First-principles data

With DD-r2SCAN, we obtain for the (Mg_Zr + Ge_Zr) complex in baddeleyite (ZrO₂) (in its lowest form at each charge) (remark: the pair may not be bound; its two charges lie on unlike sites or axes; not checked against measurements) a transition level (4−/2−) above Ev of 4.60 eV, a pressure coefficient of the energy separation from the VBM up to the (-2/-4) level of 51 meV/GPa and a pressure coefficient of the energy separation from the (-2/-4) level up to the CBM of -49 meV/GPa.